Within HSE06, a sheet of Hf2Sn2TeS3Se4 is found to have an electron affinity of 5.74 eV. The (10-11) surface of tetraindium tritelluride (space group R-3m) (11.1 Å thick film) was studied in PBEsol, where its E_surf equals 0.36 J m-2. WMo2VO8 (space group Cm) was studied in PBE+D3(BJ) (remark: doubtful), where its density of states within about 0.4 eV of the Fermi energy equals 0.169 states/eV per atom. A neutral Br-on-Te antisite (Br_Te) in Hg3Te2Br2 (space group I2_13) (28-atom cell, chemical potentials of the pure elements) was studied in LDA (remark: doubtful: it includes the strain energy of another functional's geometry), where its formation energy equals 0.29 eV. A neutral Se-site vacancy (V_Se) (5-fold site) in Ni6MnSe8 (space group Fm-3m) (30-site supercell) was studied in PBEsol (remark: doubtful), where its total magnetization of the cell equals 4.728 μB. A sheet of MoTe2 was studied in PBEsol, where its workfunction equals 4.53 eV. Within MACE-MPA-0 (machine-learned potential), cadmium pyrovanadate (space group C2/m) is found to have a GH of 26.69 GPa, a Young's modulus (Voigt–Reuss–Hill average) of 72.16 GPa, a Hill-averaged Poisson ratio of 0.351, a polycrystalline longitudinal elastic wave velocity vl of 5.132 km/s, a transverse wave speed cT in a polycrystalline solid of 2.456 km/s and an elastic Debye temperature θD of 333.7 K. A neutral Ga-site vacancy (V_Ga) in normal spinel cobalt gallate (28-atom cell, chemical potentials of the pure elements) was studied in PBE (remark: doubtful), where its formation energy equals 4.66 eV. Within SCAN, a neutral Se-site vacancy (V_Se) (site 1 of 2) in Hf3S4Se2 (space group P3m1) (36-site supercell) (remark: doubtful: the moment doesn't fit the electron count, so bands are partly filled on this k-mesh) is found to have a total magnetization of the cell of 1.688 μB and a largest on-site spin moment of 0.257 μB. The (0 1 0) surface of In2GaP2As (space group Imm2) (18.4 Å thick film) was studied in PBEsol, where its mean nearest-neighbor separation equals 2.437 Å, its film thickness measured between the outermost atomic centers equals 16.64 Å and its shortest nearest-neighbor distance equals 2.355 Å. Neutral interstitial Si (Si_i) in PtPdSi (space group F-43m) (24-site supercell) was studied in PBE, where its density of states within about 0.4 eV of the Fermi energy equals 0.503 states/eV per atom. Within PBEsol, the (0001) surface of Li3Ag (space group P6_3/mmc) (11.6 Å thick film) is found to have a mean nearest-neighbor separation of 2.731 Å, a film thickness measured between the outermost atomic centers of 9.199 Å and a shortest nearest-neighbor distance of 2.683 Å. Within PBEsol, CeZnSbO (space group P4/nmm) (remark: doubtful) is found to have a density of states within about 0.2 eV of the Fermi energy of 1.439 states/eV per atom. The (11-20) surface of ordered CdS0.8Te0.2 (space group R3m) (4.2 Å thick film) was studied in PBEsol, where its electron affinity equals 3.74 eV. Mg3ZnCd2Te6 (space group P31m) was studied in PBEsol, where its polycrystalline longitudinal elastic wave velocity vl equals 3.466 km/s, its transverse wave speed cT in a polycrystalline solid equals 1.668 km/s and its elastic Debye temperature θD equals 174.7 K. Ge incorporated on the In sublattice (Ge_In) (site 2 of 6) in GaIn6P7 (space group R3m) (5.56% Ge doping) was studied in r2SCAN, where its computed maximum bandgap in the neighbourhood of the Fermi energy equals 0.597 eV and its computed energy separation between the highest filled and lowest empty states equals 0.000 eV.